{"formula": "WMoTe2S2", "case": "atomically thin sheet", "xc": "DFT (LDA)", "remark": "doubtful: it includes the strain energy of another functional's geometry", "mixing energy relative to isostructural WMoTe4 and WMoS4 sheets [meV atom⁻¹]": 5.523}